Computed values

At the B2GP-PLYP-D3(BJ)//ωB97X-D3(BJ) level, gaseous HfCl2Br⁻ (singlet, anion of: bromodichlorohafnium) shows a relative electronic energy of the triplet (singlet = 0) of 0.53 eV.

At the RPBE-D3//r2SCAN+rVV10 level, tBuNH2 adsorbed on Si(100)-(2×1), with one Cl on each dimer atom (coverage 0.85 per nm², reacted: its N on 1 Si, Cl came loose from the slab, and in the surface 1 Si-Cl bond opened) (remark: not checked against measurements; other products may be lower) shows a reactive chemisorption energy, gas-phase reference (negative = exothermic) of -0.03 eV.

At the r2SCAN ΔSCF on r2SCAN+rVV10 geometries level, an O atom (in CHO2; bonded to H and C) of reacted HCOOH (split into CHO2 (on Rh) and H (on Rh)) on bare Rh(111) surface (surface coverage 1.01 nm⁻²) (remark: not checked against measurements; other products may be lower) shows an O 1s BE shift (adsorbate-free surface WF added, ref. O bound to H and C in HCOOH gas) of -2.78 eV, an initial-state part of the O 1s shift (relative to O bonded to H and C in gaseous HCOOH, after adding the adsorbate-free surface's work function) of 0.47 eV and a final-state (screening) part of the O 1s shift (relative to O bonded to H and C in gaseous HCOOH, after adding the adsorbate-free surface's work function) of -3.25 eV.

At the CCSD(T)//ωB97X-D3(BJ) level, ion-pair production of [CF₂]⁺ and [CF₂]⁻ from C₂F₄ by electron impact in the gas phase (parent molecule: tetrafluoroethylene) (remark: not checked against measurements) shows a reaction threshold energy from thermochemistry at 0 K of 14.09 eV.

At the r2SCAN on HSE06 geometries level, a defect pair of Ga-site B and a Ga-site vacancy in wurtzite gallium(III) nitride (charge 0, spin 3/2, about C1 symmetry, nucleus: Ga with 4 N at 1.92 to 2.00 Å, 2.0 Å from the atom with the most spin) (remark: the isotropic part lacks core polarization; in a test radical the isotropic part was over 25% off the all-electron value) shows an isotropic hf interaction constant a of ⁶⁹Ga of -33.0 MHz and a Ga-69 dipolar hyperfine constant A_dip (A∥ = A_iso + 2A_dip) of 1.04 MHz.

At the optB88-vdW//rev-vdW-DF2 level, Rh(CH₂CHCH₂) adsorbed on the Al/Rh termination of RhAl(110) (remark: the same calculation in rev-vdW-DF2 missed its lab check) shows a formation energy w.r.t. Rh(s) + CH₄(g) + H₂(g) of 2.84 eV.

At the harmonic transition-state theory on RPBE//rev-vdW-DF2 level, the MoF₂ + H → MoF + HF reaction with all species adsorbed on Mo(111) shows a log10 of the site-normalized forward rate constant in s⁻¹ at unit coverages, 200 °C of -4.1, a log10 of the site-normalized forward rate constant in s⁻¹ at unit coverages, 300 °C of -1.0, a log10 of the site-normalized forward rate constant in s⁻¹ at unit coverages, 400 °C of 1.2 and a log10 of the backward rate constant in site⁻¹ s⁻¹ at 300 °C and unit coverages of 12.3.

At the rev-vdW-DF2 level, the elementary step AlHBr₂* → AlHBr* + Br* on the Al-terminated (110) surface of γ-TiAl (remark: this method puts whole depositions too far uphill) shows an energy change of the surface reaction, each species adsorbed on its own of 0.26 eV.

According to PBEsol on rescaled r2SCAN geometries, a free-standing (0001) slab, 1.3 nm thick, of tantalum mononitride (P6̄m2) (9 atomic planes, both outermost planes Ta, [11̄00] transport at 300 K) (remark: not checked against measurements; functionals differ widely on its moments) has a ballistic conductance per unit width G/W of 8.55 G₀/nm, a ballistic conductance per unit cross-sectional area of 0.512 ×10¹⁵ S/m², a ballistic conductance per unit area relative to bulk of 11.0 and a conductivity ratio σ/σ_bulk assuming equal, constant relaxation times of 10.3.

At the B3LYP-D4/C-PCM with 12 explicit outer waters level, aqueous [Ba(OH)(H2O)7]⁺ (dodecahedral, singlet) shows a mean Ba–OH bond distance of 2.719 angstrom, a ⟨r(Ba–OH2)⟩ of 2.895 angstrom, a count of donated hydrogen bonds to outer-sphere water of 13 and a number of hydrogen bonds accepted from outer-sphere water molecules of 7.

At the rev-vdW-DF2 level, an ordered monolayer of the thiol C18H38S (R-SH → RS* + H*, R = octadecyl, H* on a surface anion) on bare rutile SnO2(110) (Γ = 4.66 molecules nm⁻², 2/cell) (remark: not checked against measurements; sensitive to the slab's thickness; the slab's gap closes, so charge may pass between its sides) shows a monolayer formation energy per molecule from the uncoated substrate and the vapor (negative values favorable) of -2.68 eV and an areal reaction energy ΔE/A (uncoated surface and gas as reference, ΔE < 0 favorable) of -12.5 eV/nm².

According to vdW-DF2, SiH2(NHtBu)2 adsorbed on bare Cu(111) (not dissociated, surface concentration 0.67E14 cm-2) (remark: the same calculation in r2SCAN+rVV10 missed its lab check) has an adsorbate binding energy Eb (more negative = stronger binding) of -0.69 eV.